{"compound": "Hf(NEt2)4 adsorbed on dried amorphous SiO2, with strained, exposed Si and 1.4 free OH per nm²", "system": "intact molecule, surface coverage 0.34 nm^-2", "method": "r²SCAN+rVV10", "remark": "one small patch, and a learned potential made the glass; the surface is metastable, as it has a lower form; at best metastable, as a reacted form is lower in r2SCAN+rVV10", "net Bader charge on the adsorbate [e]": 0.10, "vacuum level shift on adsorption [eV]": -0.77}
{"compound": "atomic H adsorbed on Ru(0001) precovered with 9.8 CH per nm²", "system": "1.02 nm² cell", "method": "rev-vdW-DF2", "net Bader charge on the adsorbate [e]": -0.24, "work function change on adsorption [eV]": 0.00, "highest harmonic wavenumber of the adsorbate [cm-1]": 1202}
{"compound": "CNC(CH2)NC on Rh(111)", "method": "rev-vdW-DF2", "net Bader charge on the adsorbate [e]": -0.59, "work function change on adsorption (one adsorbate per 1.01 nm²) [eV]": -0.30, "highest harmonic wavenumber of the adsorbate [cm-1]": 3200}
{"compound": "adsorbed BH on Mo(110) with preadsorbed O at 8.0 atoms/nm²", "system": "supercell area of 1.12 nm²", "method": "rev-vdW-DF2", "net Bader charge on the adsorbate [e]": -0.46, "work function change on adsorption [eV]": 0.20, "highest harmonic wavenumber of the adsorbate [cm-1]": 2514}
{"compound": "AlH3(N(CH3)3) adsorbed on Al/Ni-terminated NiAl(110) precovered with 3.2 CH2CHCH2 per nm²", "system": "supercell area of 0.94 nm²", "method": "rev-vdW-DF2", "net Bader charge on the adsorbate [e]": 0.20, "work function change on adsorption [eV]": -1.52, "highest harmonic wavenumber of the adsorbate [cm-1]": 3041}
{"compound": "Si2H6 adsorbed on Ir(111) precovered with 7.8 Si per nm²", "system": "1.03 nm² cell", "method": "rev-vdW-DF2", "net Bader charge on the adsorbate [e]": -0.04, "work function change on adsorption [eV]": -0.07, "highest harmonic wavenumber of the adsorbate [cm-1]": 2154}
{"compound": "MeOH adsorbed on aminated monoclinic HfO2(001), with 3.8 bridging NH2 and 3.8 bridging OH per nm²", "system": "intact molecule, surface coverage 0.95 nm^-2", "method": "r²SCAN+rVV10", "remark": "the surface is metastable, as it has a lower form", "net Bader charge on the adsorbate [e]": 0.00, "vacuum level shift on adsorption [eV]": -0.51}
{"compound": "CH2F2 on Si(100)-(2×1) with each dimer atom capped by a single H", "system": "intact molecule, surface coverage 0.85 nm^-2", "method": "r²SCAN+rVV10", "net Bader charge on the adsorbate [e]": -0.03, "vacuum level shift on adsorption [eV]": -0.17}
{"compound": "HF on the TiN(111) surface passivated by a complete layer of NH where the next N layer would be", "system": "intact molecule, surface coverage 1.08 nm^-2", "method": "r²SCAN+rVV10", "remark": "an idealized termination", "net Bader charge on the adsorbate [e]": -0.07, "work function change on adsorption [eV]": 0.76}